Simulation summary

| Crystal | Space group | Case | Functional | Remark | Result |
|---|---|---|---|---|---|
| pristine Ir(111) | - | ordered monolayer of the thiol C12H10S (R-SH → RS* + ½ H2, R = biphenyl-4-yl), 5.24 molecules/nm², 2 per cell | r²SCAN+rVV10 on rev-vdW-DF2 geometries | not checked against measurements | work function Φ of the uncoated substrate 5.63 eV |
| amorphous Nb2O5 | - | one H2O molecule, at one cell's bottleneck, centred 1.93 Å from the nearest atom of the undisturbed glass, closest contact H to O 1.69 Å | PBE0-D3(BJ) on r²SCAN+rVV10 geometries | not checked against measurements; a learned potential made the glass; for the intact gas, which may also react with the glass | permeation barrier (highest point on the lowest-barrier path through the glass, relative to the free gas) 0.23 eV; diffusion barrier (highest point on the lowest-barrier path through the glass, relative to the lowest-energy site) 1.49 eV |
| reaction Al(N(CH3)2)I2* → Al(N(CH3)2)I* + I* on Al-terminated D023-ZrAl3(110) | - | - | harmonic transition-state theory on optB88-vdW//rev-vdW-DF2 | the same calculation in rev-vdW-DF2 missed its lab check on barriers; no saddle was found on the path | common logarithm of the rate constant of the back reaction in s⁻¹ per site, at 300 °C and unit coverages 10.5; base-10 logarithm of the reactive sticking coefficient at 300 °C 0.0 |
| hexagonal Ti₅Si₃ | No. 193 | Mn₅Si₃-type | r2SCAN | - | Ti Bader charge (5 Si, 4 Ti coordination) 1.12 e; Si Bader charge (9 Ti, 2 Si coordination) -1.84 e; titanium (Ti) Bader charge on the site next to 8 Ti and 6 Si 1.08 e |
| InP (F-43m) with Pb on 1.56% of the In sites (3.1×10²⁰ cm⁻³) | - | periodic array of neutral dopants, at the undoped r2SCAN+rVV10 lattice, no spin-orbit coupling | r2SCAN | not checked against measurements; the conduction band edge is ill-defined | doping-induced energy shift of the lowest sublevel of the split minority-spin conduction band minimum -0.148 eV; minority-spin CB edge spectral weight in the lowest split component 66 %; doping-induced shift of the second-lowest level of the split conduction band edge (minority spin) 0.209 eV; CBM spectral weight in the second lowest of its split levels (minority spin) 33 % |
| silicon-rich hydrogenated amorphous silicon nitride (SiN:H) with 13% H (modelled as Si52N56H16) | - | reaction Si-N + HBr → Si-Br + H-N of one molecule with one Si-N bond, at one 1.75 Å bond picked as typical, with the attacked Si bonded to 1 H and 3 N, and the leaving N to 3 Si at angles of 108° and 133° to the bond, at the transition state | r²SCAN+rVV10 | the glass is a bond-switching model; the highest of 2 saddles | net atomic charge on the attacked Si (Bader) 2.98 e; QTAIM charge of the leaving N atom -2.11 e; Bader charge of the bromine from the molecule -0.45 e; AIM charge on the hydrogen atom being transferred 0.32 e |
| amorphous In-Ga oxide (In:Ga = 3:1) | - | O atom (bonded to 1 In and 2 Ga; 3.21 Å from the defect) at an O vacancy (charge 0; the missing O was bonded to 3 In; nearest metals In at 1.6 Å, In at 2.2 Å, In at 2.6 Å, In at 2.8 Å and Ga at 3.0 Å) | r2SCAN | such values missed their lab check; a learned potential made the glass | ¹⁷O QCC (C_Q) 5.10 MHz; asymmetry parameter η of the electric field gradient tensor 0.38 |
| HCl/Cu₂O(111) (7.3 molecules nm⁻² adsorbed on the clean surface) | - | removal of one surface atom as H2O(g), 1.24 nm² supercell | rev-vdW-DF2//r²SCAN+rVV10 | not checked against measurements; a rebuilt layer, which a real surface needn't reach; an upper bound | ΔE_removal at the most favorable site found, with any ligands drawn from the surface 0.97 eV |
| Ga-Zn-O in the amorphous phase (Ga:Zn at. ratio 1:1) | - | O atom (neighbours Ga at 1.89 Å (which has 4 O), Ga at 1.94 Å (5 O), Zn at 1.99 Å (3 O), Zn at 2.18 Å (4 O); 2.5 Å from the defect) at an O vacancy (charge 0; the missing O was bonded to 1 Ga and 3 Zn; nearest metals Zn at 1.5 Å, Ga at 1.7 Å, Zn at 1.8 Å, Zn at 2.5 Å and Ga at 3.3 Å), 1 eV broadening applied, energy calibrant: measured ZnO peak | r²SCAN with half a core hole | not checked against measurements; a learned potential made the glass | O K-edge absorption cross section at the 1st of 4 peaks 1.11 Mb; O K-edge absorption cross section at the 2nd of 4 peaks 1.05 Mb; σ_peak (O K-edge XAS, peak 3 of 4) 0.62 Mb; oxygen K-edge X-ray absorption cross section at peak 4 of 4 0.51 Mb |
| sphalerite-type CdTe | - | Cl_Te-As_Te associate, ground-state configuration in each charge state | r2SCAN | not checked against measurements | lowest principal elastic dipole moment at charge 0 (positive sign: defect expands the lattice) -4.8 eV; second-largest principal component of the elastic dipole tensor for charge state 0 (positive if the defect expands the lattice) -4.7 eV; largest principal value of the elastic dipole tensor in charge state 0 (positive for lattice expansion) -2.5 eV |
| α-Al₂O₃ | No. 167 | Niᵢ, charge +3, spin 1/2, about Ci symmetry, nucleus: Ni with 6 O at 1.85 to 1.98 Å and 2 Al at 2.27 to 2.28 Å, part of the defect and with the most spin | HSE06 | transition-metal guests' couplings missed their lab check; the orbital term is left out, and may be large | axial nickel-61 hyperfine coupling constant b (convention A∥ = a + 2b) -72.5 MHz |
| gaseous Zr(NH2)3(NMe2) | - | name: triamido(dimethylamido)zirconium | G0W0@ωB97X-D3(BJ)//ωB97X-D3(BJ) | not checked against measurements | vertical ionization energy from occupied level 13 (counted from the HOMO, degenerate levels as one) 19.7 eV; vertical ionization energy from occupied level 14 (counted from the HOMO, degenerate levels as one) 22.8 eV; vertical ionization energy from occupied level 15 (counted from the HOMO, degenerate levels as one) 25.1 eV; vertical ionization energy from occupied level 16 (counted from the HOMO, degenerate levels as one) 26.9 eV; vertical ionization energy from occupied level 17 (counted from the HOMO, degenerate levels as one) 36.0 eV |